First-principles data

Crystal; Symmetry; measured; Functional; Result
K3SbS4; Cmc21; -; r²SCAN+rVV10; "volumetric mass density 2.69 g/cm3; decomposition energy ΔE_d (compound minus competing phases) -42 meV per atom; cohesion energy 3.31 eV per atom"
BaBiO2I; Cmcm, no. 63; -; r2SCAN; "volumetric mass density 6.56 g/cm3; decomposition energy ΔE_d (compound minus competing phases) -75 meV per atom; cohesion energy 4.26 eV per atom"
Tl2SrXeS2; R-3m, no. 166; -; rev-vdW-DF2; "volumetric mass density 5.39 g/cm3; decomposition energy ΔE_d (compound minus competing phases) 18 meV per atom"
PtGe2; Pnnm; -; PBE; "volumetric mass density 10.33 g/cm3; decomposition energy ΔE_d (compound minus competing phases) 4 meV per atom; cohesion energy 4.67 eV per atom; DOS at the Fermi level 0.36 per eV per atom"
ZrNb4Sn2Si; I4/mcm; -; PBEsol; "volumetric mass density 8.32 g/cm3; DOS at the Fermi level 0.43 per eV per atom"
Zr2Sn2C; R-3m; -; r2SCAN; "volumetric mass density 7.24 g/cm3; decomposition energy ΔE_d (compound minus competing phases) 61 meV per atom; cohesion energy 5.75 eV per atom; DOS at the Fermi level 0.27 per eV per atom"
ScMg3; P4/nmm, no. 129; -; r2SCAN; "volumetric mass density 2.13 g/cm3; cohesion energy 2.31 eV per atom; DOS at the Fermi level 0.368 per eV per atom"
KCaI3; Cmcm, no. 63; density = 3.81 g/cm³; r²SCAN+rVV10; "volumetric mass density 3.88 g/cm3; decomposition energy ΔE_d (compound minus competing phases) -10 meV per atom; cohesion energy 3.30 eV per atom"
Ag3InF6; P21/c; -; r2SCAN; "volumetric mass density 6.20 g/cm3; decomposition energy ΔE_d (compound minus competing phases) 11 meV per atom; cohesion energy 3.45 eV per atom"
CaPbHg6Cl18; C2, no. 5; -; HSE06+D3; volumetric mass density 4.79 g/cm3
AcCuSi; P63/mmc, no. 194; -; r2SCAN; "volumetric mass density 7.54 g/cm3; cohesion energy 4.62 eV per atom; DOS at the Fermi level 0.296 per eV per atom"
GeSe; Imm2, no. 44; GeSe (Pnma): density = 5.6 g/cm³; rev-vdW-DF2; volumetric mass density 5.46 g/cm3
LaPd2Ga3; P6/mmm, no. 191; -; r2SCAN; "volumetric mass density 8.46 g/cm3; decomposition energy ΔE_d (compound minus competing phases) 20 meV per atom; cohesion energy 4.24 eV per atom; DOS at the Fermi level 0.38 per eV per atom"
Be2PO3(BO3); P21, no. 4; -; r2SCAN; "volumetric mass density 2.24 g/cm3; decomposition energy ΔE_d (compound minus competing phases) 0 meV per atom; cohesion energy 6.12 eV per atom"
TlBi(AsO4)2; I-4, no. 82; -; r²SCAN+rVV10; "volumetric mass density 7.93 g/cm3; decomposition energy ΔE_d (compound minus competing phases) 3 meV per atom; cohesion energy 4.16 eV per atom"
TlZnP3O9; P-6c2, no. 188; -; r2SCAN; "volumetric mass density 4.37 g/cm3; decomposition energy ΔE_d (compound minus competing phases) 9 meV per atom; cohesion energy 4.94 eV per atom"